First-principles data

With r2SCAN, we obtain for BeCd2SSe2 [Imm2] a m<sub>e</sub>* of 0.16 m_e.
With PBEsol, we obtain for Cu2CaSiS3Se [Cm] a m<sub>e</sub>* of 0.28 m_e.